1. Zn2SnO4 (P4122) with Ta on 12.5% of the Zn sites (3.1×10²¹ cm⁻³), periodic array of neutral dopants, site beside 6 O, at the undoped r2SCAN lattice, site symmetry 1: r²SCAN (remark: not checked against measurements) mean radius R1 of the first coordination shell of Ta 2.107 Å, distance from Ta to its closest neighboring atom 1.898 Å, d_max(Ta–NN) 2.337 Å, Ta displacement from the substitutional site 0.22 Å, magnetic moment per dopant atom 0.87 Bohr magnetons, average nearest-neighbor distance of the replaced atom in the undoped crystal 2.123 Å
2. anatase TiO2 in I41/amd, Al on Ti's site next to Y on Ti's site, charge -1, spin 1/2, about Cs symmetry, nucleus: O with 1 Al at 2.03 Å, 1 Ti at 2.16 Å and 1 Y at 2.34 Å, with the most spin: DD-PBE0 on HSE06 geometries (remark: this charge is never the stable one) isotropic hyperfine interaction with the oxygen-17 nucleus -42.7 MHz, anisotropic ¹⁷O hyperfine coupling constant b (A∥ = a + 2b) -127 MHz, ¹⁷O NQCC -14.3 MHz, atomic spin population (Voronoi partitioning) 0.867 electrons
3. amorphous-phase Al2O3 with a clean, unfunctionalized surface, etch step SF4(g) → F (on 1 Al) + SF3 (on 1 O) (SF4 breaking its S-F bond), 1.11 nm² slab model: HSE06-D3(BJ)//r2SCAN+rVV10 (remark: not checked against measurements; one patch of a glass that a learned potential made) E(product) − E(separated reactants) -2.13 eV
4. EtSH adsorbed on α-cristobalite SiO2(101) with 4.9 Si-H per nm², coverage 0.61 per nm², intact: RPBE-D3//r2SCAN+rVV10 (remark: not checked against measurements) Ead (negative values indicate attraction to the surface) -0.33 eV
5. RuSi in Pm-3m, in shear on (110) along [1-10], other stresses relaxed: GGA-PBEsol (remark: the same calculation in r2SCAN missed its lab check; in r2SCAN an instability sets in before the peak) τ_ideal (true shear stress, first peak) 20.4 GPa
6. gaseous AsCl2(hmds), name: (bis(trimethylsilyl)amino)dichloroarsine: binary-encounter-Bethe (BEB) theory on G0W0 levels//ωB97X-D3(BJ) (remark: not checked against measurements) electron ionization (EI) cross-section peak energy 68 eV
7. hydroxylated (-111) surface of monoclinic ZrO2 with 4.5 bridging OH groups per nm², F atom (bonded to S; one of 5 alike) of intact adsorbed SF6, surface concentration Γ = 0.75 nm⁻²: r2SCAN on r2SCAN+rVV10 geometries atoms-in-molecules (AIM) charge on F in the ground state -0.67 e, initial-state F 1s CLS range over like atoms (max − min) 0.09 eV
8. amorphous In-Ga-Zn-O (In:Ga:Zn = 4:1:1), In atom (bonded to 6 O; 2.58 Å from the defect) at interstitial H (charge +1; as a hydroxyl; nearest metals In at 2.4 Å, In at 2.6 Å, In at 2.7 Å, Ga at 2.8 Å and Ga at 2.8 Å): LAK on r2SCAN geometries (remark: such values missed their lab check, which had only other elements; a learned potential made the glass; includes a lasting rearrangement of the glass) ¹¹⁵In NQCC (C_Q) -47 MHz
9. Mo(110) with no preadsorbed species, band of the wag of CH2 bonded to C and Ru (the higher in wavenumber of 2 such; one mode per cell) at the reacting site after the step Ru(dmbd)(CO)3 → Ru(dmbd)(CO)2* + CO* (dmbd = 2,3-dimethylbutadiene), A_cell = 1.1 nm²: r2SCAN+rVV10 (remark: such values missed their lab check in r2SCAN+rVV10; the product may have lower forms) harmonic vibrational wavenumber ν̃ 933 cm^-1, harmonic wavenumber with deuterium substituted for hydrogen 725 cm^-1
10. 4H-SiC, F-P pair (F_C–P_C), 4H polytype, charge +1, spin 1/2, on the quasi-cubic site of C and the quasi-cubic site of C, about C1 symmetry, nucleus: Si with 3 C at 1.86 to 1.88 Å, with the most spin: HSE atomic spin population (Voronoi partitioning) 0.406 electrons, local s-channel spin population (PAW-sphere projection) 0.044 electrons, net p-electron spin within the atom's projector augmented-wave sphere 0.165 electrons, Nd↑ − Nd↓ in the atom's PAW sphere 0.004 electrons
11. wurtzite-type Zn0.67Mg0.33O containing Zr at 4.17% of cation sites and charge-balancing cation vacancies at 4.17% of cation sites, zero stress, single Zn28Mg16Zr2O48 SQS, homogeneous polarization switching via the nonpolar h-BN-like phase: HSE06 on r2SCAN+rVV10 geometries (remark: not checked against measurements) activation barrier for ferroelectric switching 29.0 meV per formula unit
12. Me-amd* + H2O* → HMe-amd* + OH* on the Co(0001) surface, HMe-amd: N,N'-dimethylacetamidine, Me-amd: N,N'-dimethylacetamidinate: RPBE//rev-vdW-DF2 activation barrier from reactants adsorbed at infinite separation 0.60 eV
13. fluorite CaF2, diffusion of interstitial Ar, path: the lowest for long-range travel, charge 0: r²SCAN (remark: not checked against measurements) lowest principal component of the activation elastic dipole tensor, transition state minus the orientation average of the ground state (positive if the crystal expands) -3.4 eV, middle principal value of the elastic dipole difference between the transition state and the orientational average of the ground state, positive for expansion 1.8 eV, largest eigenvalue of ΔPij = Pij(saddle) − ⟨Pij(ground state)⟩ averaged over orientations (positive for lattice expansion) 7.1 eV
14. GaN, In-Mn pair (In_Ga–Mn_Ga), charge 0, spin 2, about Cs symmetry, nucleus: In with 4 N at 2.10 to 2.14 Å, part of the defect, 3.18 Å from the atom with the most spin: PBEsol on HSE06 geometries indium-115 quadrupole coupling constant eQV_zz/h -52.0 MHz, atomic spin population (Voronoi partitioning) 0.007 electrons
15. (01-12) GaF3 at the fivefold site, reaction GaH* + 2 F* → Ga vacancy + GaHF2(g) at a top Ga atom (originally bonded to 5 F), A = 2.01 nm² per surface cell: ωB97M-V//r2SCAN+rVV10 (remark: not checked against measurements; a state may be metastable) E_des(etch product) 3.47 eV
16. amorphous HfO2 surface with F at an areal density of 6.7 atoms/nm², surface Hf atom (bonded to 5 O and F, and to Cl of the adsorbate; 3.3 Å below the adsorbate-free surface's top heavy atom) beside intact adsorbed BCl3, surface concentration Γ = 0.84 nm⁻²: PBEsol ΔSCF on r2SCAN+rVV10 geometries (remark: its lab check passed, but had no case like this; one small patch, and a learned potential made the glass; the surface is metastable, as it has a lower form; its calibration, in a metal, may not carry over; less sure for a transition metal in a compound) Hf 4f7/2 core-level binding energy (CLBE, from the surface's pre-adsorption vacuum level, aligned to one measured peak) 22.32 eV